At the rev-vdW-DF2 level, the step with initial state cyclo[C(CH3)(O)CHCHCHCH]* and final state CH3C(O)CHCHCHCH* on Ru (0001) (remark: not checked against measurements) shows a reaction energy E_rxn, non-interacting separate adsorbates of -0.52 eV.